DFT results

Q: What does r2SCAN+rVV10 shifted to the HSE06 gap give for monoclinic Sr2MgBr6 [P21/c]?
A: The direct optical absorption onset E_onset at 1 μm⁻¹ is 5.70 eV, the theoretical optical absorption onset relative to E_g is 0.10 eV, the direct optical absorption onset E_onset at 10 μm⁻¹ is 6.43 eV, the direct absorption coefficient at 589 nm is 0.00 per μm and the theoretical maximum power conversion efficiency of a 0.5 μm thick solar cell from direct absorption is 0.0 %.